Simulation summary

Task: estimate the PW91 result for BaSnN3 (Pm-3m, no. 221) (pressure: 1.5 GPa).
Answer: density of states within about 0.2 eV of the Fermi energy 1.181 states/eV per atom

Q: What does vdW-DF2 give for CdHgCl2Br2 (P21/m, no. 11)?
A: The hole effective mass (harmonic mean over directions) is 1.179 m_e.

Q: What does LDA give for Pt2AlCu9 (P4/mmm, no. 123)?
A: The density of states within about 0.4 eV of the Fermi energy is 0.313 states/eV per atom.

Task: estimate the PW91+U result for an ultrathin sheet of Cu2WS4 (uniaxial ΔL/L0 = +4% along the in-plane direction orthogonal to a shortest lattice vector).
Answer: hole effective mass (harmonic mean over directions) 0.622 m_e, strain-induced change in total energy 9.243 meV atom⁻¹ and uniaxial stress (tension positive) 1.687 N/m

Q: What does revTPSS give for NbWO5 (I4mm, no. 107)?
A: The density of states within about 0.2 eV of the Fermi energy is 0.268 states/eV per atom.

Q: What does LDA give for an ultrathin sheet of GeSe (both in-plane lattice constants changed by +0.8%)?
A: The electron affinity χ is 3.64 eV.

Q: What does PBEsol give for LiNiO2 (C2/m, no. 12) ((100) plane strained biaxially by +3%) (remark: doubtful)?
A: The lattice constant a is 4.994 Å, the shortest Ni–X distance (X in the first shell) is 1.930 Å and the maximum first-shell Ni–neighbour separation r_max is 2.011 Å.

Task: estimate the HSE06@PBE result for 2H-SnS2.
Answer: calculated band gap Eg 2.05 eV
As measured, it has a band gap of 2.3 eV (hexagonal).